Simulation summary

Compound & Symmetry & System & Functional & Remark & Ionization potential [eV] & expt. \\
\hline
PbSnO2 & P4/nmm & sheet, 2 layers & PBE+D3(BJ) & - & 5.26 & - \\
AgBP2S6 & C2 & two-dimensional (2D) nanosheet, N = 2 layers & PW91 & - & 5.64 & - \\
hafnium germanate (HfGeO4) & Cmmm & (100) face, 9.7 Å thin film & HSE06@PBE & - & 8.92 & - \\
In3NAs2 & I-4m2 & (100) surface, 4.1 Å film & r2SCAN & - & 4.82 & - \\
SrZrO3 & Pnma & (100) surface, 11.6 Å film & r2SCAN & - & 6.13 & - \\
Te2GeO6 & P21/c & (010) face, 13.8 Å thin film & r2SCAN & - & 7.05 & - \\
CdI2-type platinum(IV) selenide & - & two-dimensional (2D) nanosheet, N = 2 layers & PBE & - & 4.80 & - \\
ordered CdSe0.5Te0.5 & P3m1 & (11-20) face, 9.1 Å thin film & LDA & - & 5.69 & - \\
zinc blende magnesium selenide & - & (110) face, 8.4 Å thin film & HSE06@PBE & - & 6.87 & - \\
zinc blende boron nitride & - & (110) face, 7.6 Å thin film & rSCAN & - & 6.90 & - \\
dicesium tin hexaiodide double perovskite & - & (111) face, 6.7 Å thin film & r2SCAN & - & 5.94 & Cs2SnI6 (Fm-3m): ionisation energy = 5.92 eV (approximate value, X-ray photoelectron spectroscopy) \\
ordered Sc0.5Ga0.5N & P3m1 & (11-20) face, 5.0 Å thin film & LAK & - & 4.60 & - \\
InAlGaP3 & P3m1 & (11-20) face, 9.9 Å thin film & r2SCAN+D3(BJ)-ATM & - & 5.61 & - \\
ordered W0.5Mo0.5S1.5Se0.5 & Pm & two-dimensional (2D) nanosheet, 1L & LAK & doubtful & 6.06 & - \\
indium monoiodide (InI) & Cmcm & (010) face, 6.2 Å thin film & LDA & - & 4.90 & - \\
α-mercury diiodide & P42/nmc & two-dimensional (2D) nanosheet, N = 2 layers & PBE+D3(BJ) & - & 5.99 & - \\
titanium disulphide (TiS2) & P63/mmc & two-dimensional (2D) nanosheet, N = 2 layers & LDA & - & 6.61 & - \\
calcium dichloride (CaCl2) & Fm-3m & (111) face, 15.3 Å thin film & HSE06@PBE & - & 8.29 & - \\
ordered Rb0.5K0.5Cl & P4/mmm & (110) face, 12.5 Å thin film & HSEsol & - & 7.06 & - \\
B1 lithium chloride & - & (110) face, 5.4 Å thin film & LDA & - & 6.47 & - \\
PbBaS2 & R-3m & (11-20) face, 6.5 Å thin film & PBE & - & 3.50 & - \\
In2GaAs3 & P3m1 & (11-20) surface, 8.4 Å film & r2SCAN & - & 5.17 & - \\
ordered W0.5Mo0.5S2 & C2/m & two-dimensional (2D) nanosheet, 1L & optB86b-vdW & - & 5.97 & - \\
BiRbO2 & C2/c & (001) face, 12.6 Å thin film & r2SCAN+D3(BJ) & - & 4.47 & - \\